formula & system & method & remark & log10 of the Eyring rate per bond in s⁻¹ (80 °C, 1 mol/L of preassociated etchant) \\
\hline
Si–O bond cleavage in Si(OSiH$_{3}$)(OH)$_{2}$-OH (a cluster model of SiO$_{2}$) by aqueous F⁻ in the presence of NH$_{4}$⁺ & 3 further explicit waters, etchant at 1 mol/L, its parts already together, associative path & r2SCAN-D4/SMD//B3LYP-D4 & this method missed its lab check; the change with temperature is unreliable & 3.9 \\